Simulation summary

* ZnTe [F-43m], in shear on (111) along [-1-12], other stresses relaxed: r2SCAN stored elastic energy under 21% shear deformation 90.7 meV atom⁻¹, stored elastic energy under 24.5% shear deformation 124.7 meV atom⁻¹, stored elastic energy under 28% shear deformation 163.1 meV atom⁻¹, stored elastic energy under 31.5% shear deformation 203.9 meV atom⁻¹, stored elastic energy under 33.2% shear deformation 224.8 meV atom⁻¹, stored elastic energy under 35% shear deformation 244.2 meV atom⁻¹
* NH₂NH adsorbed on a (321) molybdenum surface already carrying 1.8 acetylacetonate groups per square nanometer, 1.67 nm² cell, acac: acetylacetonate: RPBE//rev-vdW-DF2 (remark: the same calculation in rev-vdW-DF2 missed its lab check on clean surfaces; the layer has a lower arrangement that the search missed; the clean surface's cell may differ in width) change in adsorption energy relative to the clean surface (positive = weaker binding) 0.34 eV
* aqueous [TiO(H3SiO4)2(OH)2]²⁻, distorted square pyramidal, singlet, ligand bound by 2 O, protonated at O ×6; ligand, in any protonation state: silicate: ωB97M-V/SMD//B3LYP-D4 with no outer waters minimum WBI(Ti–O, ligand) 0.48, highest Ti–O Wiberg bond index to the ligand 0.54, Wiberg bond index between titanium and the oxo oxygen 1.66, WBI_min(Ti–OH) 0.56, WBI_max(Ti–OH) 0.67
* rutile SnO₂, Ni_{Sn} center, spin state with total moment 0 μB for defect charge 0 and 1 μB for defect charge -1, metastable form of the defect at charge -1: HISS (remark: a lower electronic state was found; such values missed their lab check) emission bandwidth at 0 K for electron capture by a center of charge 0 0.57 eV
* YAl3N4 [Cm], Bi on Al's site, an ordered alloy, on the 2a site with 4 N neighbours at a mean 1.96 Å, in the growth that favours it most, with chemical potentials relative to the elements of 0 eV for Bi and -2.23 eV for Al: r2SCAN with HSE06 band edges (remark: the host itself is unstable; the chemical potentials are unsure; not checked against measurements) defect formation energy of the +2 charge state for E_F at the valence band edge 0.48 eV, defect formation energy of the +1 charge state for E_F at the valence band edge 1.32 eV, defect formation energy of the 0 charge state for E_F at the valence band edge 2.81 eV, defect formation energy of the -1 charge state for E_F at the valence band edge 5.61 eV, defect formation energy of the -2 charge state for E_F at the valence band edge 8.44 eV, defect formation energy of the -3 charge state for E_F at the valence band edge 12.39 eV
* MoN [Pnma], vacancy-mediated migration of vanadium, on the Mo site, paired with a V_Mo, axes b < c < a: r2SCAN (remark: this method missed its lab check; the perfect host can distort, which makes this less sure) activation energy of diffusion at a fixed vacancy concentration 2.34 eV
* layered hexagonal (held flat) AlN with Zn on 12.5% of the cation sites and W on 4.17% of the cation sites, stress-free, one quasi-random Al40Zn6W2N48 cell: r2SCAN (remark: not checked against measurements) cell length a 3.316 Å, unit-cell edge c 4.251 Å
* Ti(CH3CH(CH3)O)4 adsorbed on Si/Ti-terminated C54-TiSi2(131) (axes a < b < c): rev-vdW-DF2 ΔZPVE on adsorption 0.03 eV, sum of net atomic Bader charges over the adsorbate -0.38 e, adsorption-induced work function change at a coverage of one adsorbate per 1.84 nm² -0.63 eV, maximum harmonic vibrational wavenumber of the adsorbate 3042 cm⁻¹
* amorphous InGaZnO₄, O atom (bonded to 2 In and 1 Ga; 2.86 Å from the defect) at an O vacancy with one H 4.1 Å away (charge -1; as H on metal; the missing O was bonded to 2 Ga and 1 Zn; the metals nearest to the vacant site are In at 2.0 Å, In at 2.1 Å, In at 2.4 Å, Ga at 2.8 Å and Ga at 3.5 Å): HSE06 on r2SCAN geometries (remark: such values missed their lab check; a learned potential made the glass; it may ionize in a larger cell; metals trap two of the electrons, and in HSE06 such forms are almost never as stable as charge +1) NQCC C_Q for ¹⁷O -4.87 MHz
* CoSi [P2₁3], B20 structure, (001)[110] slip system sheared, remaining stresses relaxed: r2SCAN small-strain shear modulus 136 GPa
* O-deficient site (V_O) with added F close to the a-La₂O₃/a-SiO₂ interface, 0.3 Å into the a-SiO₂ from interface 1: TASK (remark: one site in one model; includes a wider rearrangement of the stack; its depth differs with its charge; the same calculation in HSE06 missed its lab check) thermodynamic transition level ε(+1/-1) relative to the valence band maximum of amorphous La₂O₃ 3.36 eV
* Ta [Im-3m], randomly distributed substitutional Ga on Ta sites, concentration of 3.0 per 100 host sites: LDA on PBEsol geometries density of states at the Fermi level 1.2 states/(eV atom)